Simulation summary

Compound & Space group & System & measured & Functional & Remark & Result \\
\hline
Sr₂ZrHfO₆ & #38 & at 2 GPa & - & PBEsol & doubtful & hole conductivity effective mass (directional harmonic mean) 1.310 m0 \\
ruthenium tetraoxide & #15 & +0.75% biaxial strain in the (100) plane & - & PET-MAD-S 1.6+D3(BJ) (machine-learned potential) & - & elastic strain energy 0.107 meV atom⁻¹; ⟨σ∥⟩ (tension positive) 0.149 GPa \\
CdZn₃S₄ & #156 & - & - & Stillinger-Weber (force field) & - & volume 21.0 A^3/atom \\
HfTi₄Se₁₀ & #164 & +1.2% biaxial strain in the (0001) plane & - & PBE+D3(BJ) & - & DOS within ~0.4 eV of EF 0.294 states/eV per atom; elastic strain energy 2.343 meV atom⁻¹; ⟨σ∥⟩ (tension positive) 1.573 GPa \\
WNbO₄ & #65 & at 4 GPa & - & PBEsol & - & calculated electronic band gap 0.00 eV \\
HfZrBr₄Cl₄ & #3 & +1.5% uniaxial strain along [100] & - & PBE & - & calculated smallest valence-to-conduction band gap at the same k-point 2.937 eV \\
magnetite (triiron tetraoxide) & - & at 6 GPa & Fe3O4 (Fd-3m) at ambient pressure: ordered moment = 3.82 μB (single crystal, for Fe, 298 K, A (tetrahedral) site, 1.2% Ti, room temperature uncertain) & PBEsol & - & DOS within ~0.4 eV of EF 0.503 states/eV per atom; spin polarization near the Fermi level -58.49 %; largest single-site spin moment (m_max) 3.427 μ_B \\
Pb₂ZrSnO₆ & #99 & - & - & SevenNet-l3i5 (machine-learned potential) & - & softest optical mode frequency at q = 0 (negative if unstable) -73.47 cm⁻¹ \\